Computed values

compound  space group  case  functional  result
YScCdAg  F-43m  -  optB88-vdW  density of states within about 0.2 eV of the Fermi level 1.041 states/eV per atom; mean Fermi velocity 3.106 10⁵ m/s
B₃AlP₃As  No. 38  P = 3 GPa  DFT (PBEsol)  lowest optical phonon at the zone centre (negative if imaginary) 37.83 cm⁻¹